Relaxed structures from a DFT study of these cases:
- As on Ga's site with added H near the interface of Al2O3 on cation-terminated In0.5Ga0.5As(001)
- As on Ga's site near the interface of Al2O3 on cation-terminated In0.5Ga0.5As(001)

They can include metastable forms and reference structures, such as a clean host or a free molecule. Learned potentials proposed many of the starting structures, and made any amorphous part.

A periodic cell (Al58As49Ga27H3In28O98, charge +1), relaxed in HSE06:
263
Lattice="11.849 0 0 0 11.7451 0 0.4268 0.5867 31.418" pbc="T T T"
In 6.498 5.673 0.017
In 0.513 0.108 0.091
Ga 9.073 3.156 0.074
O 7.882 10.603 0.148
Ga 2.676 3.329 0.243
In 11.417 6.627 0.279
In 6.147 0.063 0.487
Ga 2.929 9.159 0.838
Ga 8.978 9.284 0.861
As 4.411 4.744 1.52
As 10.268 4.713 1.649
As 7.664 1.822 1.659
As 1.713 1.68 1.834
As 1.557 7.47 1.823
As 7.541 7.472 1.754
As 10.577 10.781 1.883
As 4.441 10.614 2.01
In 0.068 3.228 3.11
In 5.955 3.279 3.08
Ga 9.052 0.381 3.217
Ga 3.127 6.088 3.181
Ga 8.909 6.078 3.239
In 6.024 8.966 3.295
In 0.114 9.123 3.316
Ga 3.039 0.347 3.398
As 1.719 4.633 4.62
As 7.671 10.546 4.614
As 4.505 1.799 4.712
As 10.349 1.844 4.71
As 7.552 4.634 4.694
As 4.369 7.584 4.732
As 10.334 7.577 4.666
As 1.716 10.547 4.796
In 6.08 0.248 6.12
Ga 3.075 3.216 6.145
In 0.138 6.13 6.093
Ga 9 9.086 6.12
In 11.924 0.314 6.156
Ga 8.962 3.235 6.178
In 6.014 6.138 6.17
Ga 3.067 9.075 6.223
As 7.633 1.725 7.633
As 1.71 1.75 7.618
As 4.426 4.665 7.635
As 10.385 4.69 7.599
As 1.684 7.589 7.635
As 7.627 7.636 7.603
As 4.473 10.552 7.623
As 10.352 10.552 7.612
Ga 9.032 6.178 9.035
Ga 3.079 0.265 9.061
Ga 9.006 0.271 9.095
In 6.031 3.194 9.085
In 11.956 3.208 9.085
Ga 3.062 6.125 9.081
In 6.045 9.084 9.103
In 11.939 9.078 9.076
As 4.439 1.716 10.549
As 7.675 4.697 10.482
As 4.447 7.572 10.539
As 1.7 10.543 10.529
As 10.389 1.73 10.575
As 1.694 4.679 10.566
As 10.377 7.602 10.573
As 7.645 10.548 10.572
In 11.981 0.245 12.044
In 6.066 0.294 12.022
Ga 3.059 3.182 11.983
Ga 9.034 3.274 11.976
In 6.103 6.135 11.973
Ga 3.054 9.038 11.951
Ga 9.008 9.074 12.023
In 11.979 6.145 12.058
As 7.641 1.862 13.435
As 4.539 4.598 13.389
As 4.436 10.486 13.379
As 1.698 1.764 13.509
As 10.359 4.718 13.546
As 1.728 7.621 13.534
As 7.65 7.591 13.501
As 10.375 10.507 13.511
Ga 9.001 0.37 14.81
Ga 3.23 6.092 14.788
Ga 3.088 11.929 14.817
In 6.02 9.073 14.882
In 6.013 3.184 15.027
In 11.861 3.167 15.007
Ga 9.014 6.199 15.059
In 11.883 8.973 15.055
As 2.053 4.407 16.178
As 4.666 1.319 16.333
As 1.666 10.609 16.34
As 7.487 10.779 16.257
As 4.51 7.518 16.384
As 10.361 1.628 16.499
As 7.68 4.579 16.518
As 10.325 7.572 16.698
As 9.582 9.976 17.15
Ga 3.192 2.67 17.625
Ga 2.975 8.991 17.6
In 6.424 6.436 17.806
In 0.403 0.479 17.991
Ga 8.887 2.886 18.025
In 1.624 5.769 18.21
O 1.511 7.844 18.218
H 8.443 7.976 18.152
In 6.226 12.068 18.355
O 1.64 2.12 18.575
O 7.607 7.999 18.644
O 8.953 10.275 18.867
O 7.885 1.546 18.96
O 4.322 3.304 18.969
H 9.659 3.752 19.058
O 3.608 9.728 19.067
O 3.319 5.979 19.532
O 4.476 0.668 19.655
Al 0.854 8.325 19.739
O 0.772 4.647 19.77
Al 4.577 4.788 19.821
O 6.002 5.83 19.783
O 6.192 10.411 19.814
Al 7.612 9.319 19.923
O 11.324 9.332 19.931
O 11.675 11.792 19.944
Al 1.183 2.944 20.074
Al 10.199 10.747 20.112
Al 4.361 10.728 20.215
Al 4.415 2.22 20.614
O 11.78 7.057 20.624
Al 8.015 1.529 20.777
O 11.491 2.54 20.831
O 6.3 2.276 20.936
O 2.208 8.319 20.876
Al 3.081 6.839 21.043
O 9.568 0.502 21.093
O 2.612 2.909 21.102
O 9.188 9.508 21.157
Al 0.428 5.526 21.253
O 7.091 8.171 21.271
O 4.724 4.036 21.408
Al 6.159 6.685 21.358
Al 10.83 8.402 21.434
O 8.592 3.126 21.545
Al 11.451 0.871 21.632
O 3.302 10.592 21.801
Al 10.318 3.308 21.968
Al 6.764 3.711 21.969
O 2.1 5.654 21.971
O 4.526 6.9 21.98
O 7.371 12.026 21.995
O 4.332 1.206 22.211
O 10.914 4.965 22.231
O 1.268 0.903 22.399
Al 3.066 4.079 22.445
O 6.913 5.46 22.391
Al 2.141 9.278 22.386
O 9.793 7.475 22.522
Al 8.326 8.562 22.547
O 12.126 9.085 22.504
Al 5.996 1.133 22.688
Al 8.964 11.559 22.837
Al 2.901 12.069 22.824
O 10.842 11.399 22.933
O 11.033 2.309 23.246
O 6.54 2.73 23.414
Al 10.235 6.09 23.526
O 1.603 3.753 23.609
O 2.847 8.091 23.553
O 8.572 9.983 23.641
O 4.143 4.755 23.72
Al 1.078 2.05 23.8
Al 3.791 6.563 23.836
Al 11.819 10.261 23.809
O 7.577 7.728 23.93
O 8.876 1.197 23.993
O 1.807 10.344 23.996
Al 7.189 6.037 24.1
O 8.91 5.235 24.268
O 6.199 0.494 24.43
O 2.81 1.266 24.368
O 11.742 6.388 24.424
Al 7.366 1.8 24.646
Al 1.172 5.13 24.723
O 5.301 6.852 24.692
Al 10.327 1.738 24.953
Al 2.413 8.979 25.025
Al 8.214 8.988 25.125
O 12.101 1.464 25.237
Al 5.032 4.59 25.246
O 2.611 5.985 25.229
O 11.039 9.613 25.234
O 6.775 4.793 25.275
O 6.391 9.598 25.409
O 9.516 7.611 25.55
Al 8.535 4.189 25.735
Al 11.419 7.811 25.705
O 10.261 3.418 25.79
Al 3.699 1.45 25.905
Al 5.431 8.197 25.866
Al 6.107 11.258 25.912
O 4.628 3.005 25.983
O 7.87 2.561 26.083
O 3.744 8.773 26.136
O 1.263 8.354 26.17
O 9.769 0.55 26.315
O 1.045 4.334 26.306
O 4.596 11.822 26.58
O 8.626 9.75 26.699
Al 10.315 10.555 26.715
Al 0.75 1.083 26.853
O 4.521 5.367 26.867
Al 2.622 5.133 27.016
O 6.598 7.496 27.05
O 2.404 1.504 27.138
Al 11.436 3.708 27.112
O 11.162 6.602 27.051
Al 9.398 6.695 27.058
O 12.112 11.21 27.067
O 6.972 12.104 27.244
O 8.72 5.099 27.264
Al 8.48 1.339 27.421
Al 2.624 8.133 27.547
Al 4.849 3.691 27.748
O 11.56 2.104 27.876
O 1.936 6.498 27.957
Al 7.653 8.878 28.036
Al 5.608 6.364 28.089
O 3.101 3.84 28.204
O 10.849 9.485 28.21
O 4.192 7.599 28.339
O 6.079 9.728 28.423
Al 5.434 12.158 28.392
O 4.917 2.133 28.499
O 8.731 2.732 28.548
O 6.247 4.66 28.46
Al 12.133 6.246 28.451
O 8.881 7.513 28.461
O 1.998 9.556 28.649
Al 0.402 10.43 28.61
Al 7.986 4.279 28.731
O 11.78 4.534 28.695
Al 3.088 1.981 28.775
O 9.267 12.123 28.872
O 3.73 11.934 29.164
Al 10.652 1.394 29.266
Al 5.206 8.583 29.396
Al 10.01 8.514 29.46
O 8.465 9.556 29.503
O 6.179 7.131 29.723
O 11.463 7.227 29.679
Al 3.049 10.491 29.749
O 11.812 11.775 29.727
Al 8.097 11.204 29.808
O 1.719 2.151 29.921
O 6.531 12.05 29.86
Al 0.649 3.564 30.037
O 8.299 4.797 30.445
O 10.897 2.705 30.559
O 4.19 9.381 30.557
H 4.131 3.268 30.673
O 1.505 4.666 31.081
O 10.449 8.817 31.185
O 2.159 10.773 31.234

A periodic cell (Al58As49Ga27H3In28O98, net moment 1 μB), relaxed in HSE06:
263
Lattice="11.849 0 0 0 11.7451 0 0.4268 0.5867 31.418" pbc="T T T"
In 6.503 5.644 0.022
In 0.483 0.116 0.069
Ga 9.08 3.145 0.079
O 7.872 10.597 0.126
Ga 2.662 3.307 0.233
In 11.421 6.611 0.27
In 6.143 0.056 0.47
Ga 2.913 9.167 0.836
Ga 8.967 9.275 0.838
As 4.406 4.715 1.519
As 10.272 4.7 1.65
As 7.663 1.804 1.658
As 1.698 1.661 1.828
As 1.557 7.459 1.815
As 7.543 7.454 1.75
As 10.566 10.761 1.878
As 4.444 10.603 2.007
In 0.061 3.206 3.118
In 5.949 3.251 3.084
Ga 9.043 0.353 3.219
Ga 3.123 6.067 3.177
Ga 8.906 6.056 3.24
In 6.018 8.943 3.291
In 0.1 9.097 3.313
Ga 3.029 0.325 3.393
As 1.716 4.608 4.622
As 7.664 10.515 4.62
As 4.497 1.768 4.714
As 10.345 1.811 4.713
As 7.551 4.603 4.694
As 10.335 7.54 4.672
As 4.367 7.557 4.731
As 1.711 10.516 4.79
In 6.067 0.211 6.132
In 0.132 6.09 6.114
Ga 8.993 9.041 6.123
In 11.918 0.276 6.161
Ga 3.068 3.184 6.15
Ga 8.955 3.195 6.186
In 6.008 6.102 6.171
Ga 3.057 9.041 6.227
As 1.706 1.71 7.621
As 7.629 1.681 7.641
As 4.426 4.626 7.638
As 10.376 4.643 7.614
As 1.689 7.548 7.647
As 7.619 7.594 7.607
As 4.463 10.509 7.633
As 10.355 10.493 7.608
Ga 3.069 0.223 9.079
Ga 8.996 0.194 9.09
In 6.029 3.156 9.098
In 11.947 3.15 9.101
Ga 3.07 6.081 9.1
Ga 9.017 6.131 9.053
In 6.027 9.028 9.117
In 11.936 9.026 9.097
As 7.658 4.659 10.507
As 1.701 10.487 10.547
As 10.388 1.625 10.56
As 4.442 1.671 10.554
As 1.688 4.635 10.562
As 4.457 7.515 10.575
As 10.364 7.552 10.585
As 7.636 10.479 10.58
Ga 9.025 3.17 11.933
In 6.054 0.225 12.032
Ga 3.057 3.143 11.983
Ga 3.055 8.985 11.987
In 6.117 6.1 12.056
In 11.974 6.097 12.07
Ga 8.982 8.998 12.058
In 11.954 11.891 12.084
As 7.634 1.797 13.424
As 4.486 4.582 13.421
As 4.468 10.409 13.417
As 1.711 1.683 13.466
As 10.404 4.537 13.469
As 7.711 7.506 13.61
As 1.684 7.6 13.552
As 10.331 10.418 13.562
Ga 9.02 0.359 14.847
Ga 3.159 6.079 14.837
Ga 3.062 11.858 14.804
In 5.966 3.108 14.991
In 11.976 3.115 15.012
Ga 9.109 5.923 15.04
In 6.077 9.043 14.979
In 11.775 8.837 15.143
As 4.538 1.358 16.334
As 1.967 4.503 16.291
As 1.577 10.564 16.272
As 7.432 10.899 16.325
As 4.474 7.518 16.403
As 10.422 1.594 16.501
As 7.636 4.468 16.491
As 10.343 7.227 16.716
As 9.407 10.107 17.405
Ga 3.141 2.798 17.64
Ga 2.855 8.946 17.571
In 6.362 6.338 17.755
In 0.538 5.918 17.862
Ga 8.889 2.829 17.989
H 8.295 8.032 18.024
In 0.458 0.423 18.052
O 1.448 7.82 18.204
In 6.089 0.456 18.356
O 7.417 8.062 18.448
O 1.62 2.142 18.571
O 7.868 1.524 18.951
O 4.367 3.327 18.953
H 9.655 3.729 19.002
O 3.092 9.947 19.038
O 8.749 10.29 19.145
O 3.435 6.046 19.508
O 4.369 0.726 19.649
O 0.706 4.731 19.675
Al 0.945 8.417 19.74
Al 7.283 9.323 19.74
O 5.859 10.336 19.67
Al 4.599 4.835 19.796
O 6.104 5.811 19.785
O 11.332 9.351 19.879
Al 1.165 3.045 20.018
O 11.684 11.805 20.001
Al 4.112 10.781 20.135
Al 10.207 10.758 20.207
Al 4.389 2.275 20.605
O 11.84 7.137 20.635
Al 8.038 1.537 20.771
O 11.505 2.587 20.806
O 6.3 2.249 20.915
O 2.272 8.34 20.915
Al 3.15 6.851 20.979
O 9.607 0.583 21.134
O 2.603 3.004 21.057
Al 0.48 5.586 21.193
O 7.202 8.244 21.184
Al 6.221 6.73 21.335
O 4.771 4.05 21.39
O 8.591 3.165 21.501
Al 10.9 8.469 21.464
O 9.487 9.685 21.474
Al 11.464 0.938 21.658
O 3.253 10.651 21.8
Al 10.324 3.353 21.923
Al 6.738 3.733 21.918
O 2.142 5.693 21.942
O 7.377 11.986 21.938
O 4.588 6.975 21.976
O 4.324 1.26 22.203
O 10.964 4.998 22.181
O 1.288 0.975 22.399
Al 3.081 4.133 22.421
O 6.953 5.485 22.361
Al 2.173 9.301 22.411
O 9.832 7.479 22.507
Al 8.415 8.635 22.543
O 0.338 9.148 22.526
Al 6.01 1.141 22.621
Al 9.002 11.525 22.814
Al 2.903 12.127 22.829
O 10.887 11.499 23.034
O 11.042 2.372 23.224
O 6.556 2.742 23.365
Al 10.287 6.089 23.474
O 1.627 3.8 23.602
O 2.882 8.139 23.591
O 4.166 4.808 23.688
O 8.532 10.024 23.72
Al 1.092 2.108 23.796
Al 3.82 6.61 23.798
Al 11.853 10.311 23.837
O 8.871 1.211 23.95
O 7.574 7.745 23.868
Al 7.286 6.035 24.048
O 1.835 10.39 24.047
O 8.967 5.235 24.237
O 6.199 0.507 24.387
O 2.819 1.324 24.369
O 11.761 6.412 24.42
Al 7.367 1.815 24.599
Al 1.196 5.161 24.718
O 5.281 6.851 24.744
Al 10.335 1.728 24.894
Al 2.422 9.015 25.058
Al 8.18 8.986 25.135
O 12.111 1.503 25.224
Al 5.049 4.707 25.233
O 6.812 4.831 25.243
O 2.64 5.994 25.24
O 11.046 9.612 25.233
O 6.366 9.595 25.428
O 9.487 7.619 25.556
Al 8.553 4.187 25.709
Al 11.417 7.823 25.696
O 10.259 3.407 25.773
Al 3.716 1.511 25.889
Al 5.411 8.2 25.904
Al 6.102 11.279 25.869
O 4.634 3.081 25.959
O 7.858 2.565 26.057
O 1.265 8.36 26.182
O 3.74 8.805 26.184
O 9.772 0.547 26.278
O 1.046 4.357 26.298
O 4.602 11.865 26.553
O 8.617 9.747 26.712
Al 10.306 10.555 26.699
Al 0.759 1.097 26.833
O 4.54 5.405 26.897
Al 2.633 5.153 27.008
O 11.158 6.614 27.04
O 2.412 1.53 27.123
Al 11.437 3.709 27.085
Al 9.394 6.696 27.053
O 6.599 7.508 27.078
O 12.113 11.225 27.054
O 8.737 5.089 27.25
O 6.971 12.103 27.219
Al 8.484 1.331 27.373
Al 2.62 8.145 27.565
Al 4.861 3.713 27.724
O 11.568 2.112 27.863
O 1.939 6.505 27.965
Al 7.659 8.874 28.044
Al 5.616 6.371 28.115
O 3.112 3.857 28.197
O 10.854 9.489 28.203
Al 12.131 6.246 28.433
O 4.192 7.613 28.365
Al 5.438 12.176 28.363
O 4.923 2.15 28.469
O 8.783 2.717 28.524
O 6.273 4.658 28.458
O 8.886 7.5 28.469
O 6.099 9.732 28.463
Al 0.394 10.451 28.6
Al 8.011 4.263 28.714
O 11.772 4.535 28.678
O 1.991 9.575 28.658
Al 3.094 2.001 28.757
O 9.256 12.105 28.832
O 3.739 11.948 29.148
Al 10.609 1.421 29.228
Al 5.209 8.589 29.419
Al 10.022 8.509 29.453
O 8.48 9.546 29.511
O 11.469 7.22 29.672
Al 3.051 10.512 29.746
O 11.785 11.796 29.713
O 6.171 7.127 29.751
Al 8.086 11.196 29.78
O 6.534 12.073 29.839
O 1.725 2.158 29.908
Al 0.644 3.561 30.013
O 8.308 4.772 30.438
O 10.893 2.704 30.55
O 4.185 9.4 30.564
H 4.128 3.249 30.672
O 1.497 4.656 31.072
O 10.456 8.805 31.183
O 2.157 10.795 31.23

A periodic cell (Al58As49Ga27H3In28O98, net moment 1 μB), relaxed in HSE06:
263
Lattice="11.849 0 0 0 11.7451 0 0.4268 0.5867 31.418" pbc="T T T"
In 6.496 5.67 0.017
In 0.509 0.115 0.087
Ga 9.072 3.154 0.07
O 7.879 10.604 0.142
Ga 2.675 3.317 0.24
In 11.416 6.626 0.275
In 6.146 0.062 0.487
Ga 2.925 9.16 0.837
Ga 8.972 9.282 0.856
As 4.418 4.725 1.524
As 10.276 4.702 1.646
As 7.673 1.812 1.661
As 1.719 1.668 1.837
As 1.564 7.459 1.818
As 7.549 7.459 1.759
As 10.582 10.765 1.884
As 4.449 10.6 2.014
In 0.072 3.213 3.117
In 5.965 3.261 3.09
Ga 9.059 0.361 3.223
Ga 3.134 6.071 3.184
Ga 8.919 6.058 3.243
In 6.03 8.949 3.302
In 0.119 9.103 3.321
Ga 3.045 0.327 3.403
As 1.732 4.608 4.625
As 7.683 10.521 4.622
As 4.518 1.77 4.718
As 10.364 1.816 4.716
As 7.569 4.607 4.702
As 10.353 7.541 4.673
As 4.383 7.557 4.738
As 1.729 10.518 4.801
In 6.089 0.215 6.139
In 0.154 6.094 6.117
Ga 9.014 9.046 6.124
In 0.088 0.282 6.169
Ga 3.089 3.185 6.154
Ga 8.978 3.199 6.194
In 6.03 6.108 6.182
Ga 3.08 9.041 6.237
As 1.73 1.712 7.626
As 7.655 1.68 7.648
As 4.449 4.625 7.64
As 10.404 4.644 7.619
As 7.646 7.601 7.612
As 4.492 10.507 7.64
As 10.377 10.495 7.611
As 1.714 7.544 7.653
Ga 3.095 0.221 9.081
Ga 9.024 0.194 9.1
In 0.127 3.155 9.112
In 6.053 3.156 9.101
Ga 3.099 6.077 9.11
Ga 9.05 6.139 9.056
In 6.062 9.034 9.132
In 11.962 9.028 9.097
As 7.69 4.662 10.497
As 1.728 10.484 10.546
As 10.421 1.624 10.567
As 4.471 1.666 10.555
As 1.723 4.631 10.578
As 4.491 7.512 10.579
As 10.403 7.553 10.592
As 7.673 10.482 10.601
Ga 9.057 3.18 11.925
In 6.085 0.233 12.046
Ga 3.091 3.127 11.996
Ga 3.085 8.982 11.985
In 0.171 6.107 12.086
In 6.157 6.096 12.056
Ga 9.029 8.997 12.075
In 11.99 11.888 12.091
As 7.66 1.826 13.422
As 4.54 4.559 13.417
As 4.488 10.409 13.412
As 1.75 1.662 13.486
As 10.438 4.541 13.461
As 7.753 7.497 13.609
As 1.745 7.597 13.571
As 10.386 10.411 13.586
Ga 9.04 0.367 14.817
Ga 3.232 6.058 14.834
Ga 3.111 11.848 14.842
In 6.004 3.115 15.032
In 12.01 3.119 14.999
Ga 9.154 5.916 15.046
In 6.092 9.026 14.95
In 11.862 8.85 15.186
As 2.023 4.482 16.274
As 7.429 10.9 16.259
As 4.599 1.334 16.365
As 4.556 7.477 16.413
As 1.679 10.538 16.365
As 10.423 1.619 16.48
As 7.672 4.507 16.522
As 10.408 7.211 16.709
As 9.448 10.116 17.253
Ga 3.16 2.765 17.629
Ga 2.968 8.877 17.639
In 0.586 5.886 17.832
In 6.502 6.438 17.832
In 0.444 0.453 18.004
Ga 8.911 2.86 18
H 8.498 8.031 18.147
O 1.459 7.831 18.211
In 6.181 0.382 18.379
O 1.622 2.141 18.559
O 7.665 8.046 18.653
O 7.88 1.571 18.964
O 4.358 3.298 18.96
H 9.712 3.728 19.014
O 8.869 10.452 18.962
O 3.552 9.723 19.076
O 3.392 6.018 19.49
O 4.432 0.674 19.666
O 0.679 4.715 19.663
Al 0.85 8.351 19.73
Al 4.576 4.823 19.774
O 6.075 5.804 19.794
O 6.144 10.425 19.813
Al 7.589 9.371 19.935
O 11.308 9.371 19.917
Al 1.156 3.034 20.009
O 11.678 11.829 19.965
Al 10.2 10.799 20.144
Al 4.323 10.727 20.205
Al 4.388 2.249 20.59
O 11.728 7.096 20.595
Al 8.018 1.56 20.778
O 11.497 2.586 20.822
O 6.285 2.264 20.936
Al 3.089 6.839 20.949
O 2.184 8.322 20.884
O 9.579 0.556 21.123
O 2.586 2.976 21.052
Al 0.422 5.562 21.179
O 9.194 9.54 21.182
Al 6.143 6.71 21.347
O 7.082 8.203 21.275
O 4.741 4.054 21.383
Al 10.809 8.436 21.422
O 8.579 3.165 21.525
Al 11.457 0.924 21.637
O 3.284 10.609 21.808
Al 10.309 3.345 21.943
Al 6.702 3.749 21.935
O 2.082 5.676 21.918
O 4.506 6.942 21.972
O 7.373 12.042 21.992
O 4.307 1.25 22.206
O 10.922 4.998 22.201
O 1.269 0.941 22.401
Al 3.054 4.125 22.4
O 6.899 5.492 22.393
Al 2.129 9.284 22.381
O 9.784 7.501 22.526
O 12.109 9.11 22.5
Al 5.986 1.171 22.648
Al 8.319 8.588 22.552
Al 8.964 11.589 22.842
Al 2.894 12.093 22.819
O 10.842 11.44 22.955
O 11.026 2.347 23.234
O 6.527 2.766 23.391
Al 10.248 6.102 23.497
O 1.609 3.783 23.599
O 2.833 8.118 23.566
O 4.134 4.791 23.686
O 8.566 10.011 23.653
Al 1.083 2.086 23.793
Al 3.793 6.6 23.783
Al 11.811 10.281 23.806
O 7.565 7.752 23.938
O 8.864 1.232 23.991
O 1.79 10.363 24.004
Al 7.211 6.052 24.083
O 8.922 5.259 24.261
O 6.185 0.53 24.413
O 2.804 1.284 24.371
O 11.738 6.41 24.423
Al 7.348 1.84 24.622
Al 1.176 5.154 24.709
O 5.279 6.862 24.698
Al 10.324 1.763 24.933
Al 2.403 9.004 25.03
Al 8.208 9.01 25.129
O 12.099 1.505 25.231
Al 5.017 4.661 25.224
O 2.618 5.997 25.226
O 11.034 9.629 25.235
O 6.773 4.825 25.267
O 6.381 9.622 25.413
O 9.505 7.638 25.563
Al 8.528 4.21 25.726
Al 11.412 7.827 25.701
O 10.25 3.435 25.791
Al 3.702 1.487 25.892
Al 5.421 8.216 25.86
Al 6.102 11.292 25.891
O 4.615 3.056 25.964
O 7.853 2.584 26.072
O 3.737 8.799 26.144
O 1.256 8.371 26.177
O 9.77 0.571 26.305
O 1.038 4.358 26.297
O 4.597 11.857 26.573
O 8.621 9.774 26.704
Al 10.312 10.574 26.707
Al 0.753 1.105 26.839
O 4.52 5.4 26.873
Al 2.62 5.156 27.001
O 11.156 6.615 27.048
O 2.406 1.526 27.131
Al 11.434 3.725 27.101
Al 9.392 6.71 27.057
O 6.589 7.522 27.054
O 12.111 11.233 27.06
O 6.971 12.119 27.237
O 8.714 5.116 27.26
Al 8.477 1.358 27.401
Al 2.623 8.152 27.546
Al 4.847 3.718 27.727
O 11.564 2.122 27.871
O 1.936 6.515 27.956
Al 7.653 8.898 28.035
Al 5.603 6.384 28.09
O 3.099 3.861 28.196
O 10.853 9.501 28.206
O 4.188 7.622 28.348
Al 12.133 6.259 28.441
O 6.088 9.748 28.445
Al 5.437 12.182 28.381
O 4.918 2.157 28.479
O 8.731 2.745 28.537
O 6.246 4.679 28.457
O 8.878 7.526 28.464
O 2 9.579 28.649
Al 0.405 10.448 28.6
Al 7.982 4.29 28.723
O 11.779 4.547 28.691
Al 3.09 2.004 28.764
O 9.267 12.137 28.861
O 3.737 11.956 29.162
Al 10.651 1.406 29.253
Al 5.208 8.598 29.402
Al 10.014 8.527 29.454
O 8.475 9.572 29.501
O 6.173 7.141 29.732
O 11.467 7.237 29.675
Al 3.054 10.512 29.748
O 11.811 11.788 29.723
Al 8.096 11.219 29.799
O 1.722 2.162 29.915
O 6.535 12.077 29.855
Al 0.65 3.572 30.027
O 8.297 4.797 30.443
O 10.897 2.711 30.552
O 4.191 9.399 30.559
H 4.128 3.257 30.668
O 1.506 4.664 31.084
O 10.446 8.815 31.184
O 2.162 10.785 31.235
